DFT results

Compound	System	Theory	Remark	Segregation energy at the most stable site, relative to the most stable site in bulk Mo (negative = bound) [eV]
Al-decorated Σ7(321)/[-111] STGB in bcc-Mo	GB solute coverage = 1.08 atoms nm⁻²	RPBE	the same calculation in r2SCAN missed its lab check	-0.34